r2SCAN predicts that an O atom (bonded to 2 In and 1 Ga; 2.75 Å from the defect) at interstitial H (charge -1; as H on metal; nearest metals Zn at 1.6 Å, In at 2.0 Å, Ga at 2.9 Å, Ga at 3.1 Å and In at 3.3 Å) in amorphous InGaZnO4 of low density (5.24 g/cm³) (remark: such values missed their lab check; a learned potential made the glass; usually not the lowest form at this charge) has a ¹⁷O QCC (C_Q) of 4.78 MHz and a η (EFG) of 0.18.

HSE06 ΔSCF on r²SCAN+rVV10 geometries predicts that a W atom (in C10H24N3W; bonded to 3 N, and to O of the surface) of the adsorbed product of the step O-H* + W(NtBu)2(NMe2)2 → O-W(NtBu)2(NMe2)* + HNMe2 on hydroxylated α-cristobalite SiO2(101) (single silanols, 4.9 OH/nm²) (surface coverage 0.61 nm⁻²) (remark: its lab check passed, but had no case like this; its calibration, in a metal, may not carry over; the product may have lower forms; less sure for a transition metal in a compound) has a W 4f7/2 binding energy (referenced to the vacuum level of the adsorbate-free surface, calibrated to one measured line) of 39.50 eV.